Calculated properties

anatase TiO2, tungsten-on-titanium substitution (WTi), Δμi = 0 for all elements, relative to the elemental phases / rev-vdW-DF2 with HSE06 band edges (remark: not checked against measurements) / ΔHf (EF = E_VBM + Eg/2): 0.86 eV / equilibrium charge state for a mid-gap Fermi level: 2 e
an extra Co atom in amorphous Al2O3, charge +1, Fermi level at mid-gap, mean over cells' lowest sites / r²SCAN (remark: not checked against measurements; a learned potential made the glass) / E_sol vs. bulk Co: 1.55 eV / formation energy with μ_Co set to the energy of an isolated Co atom: -3.08 eV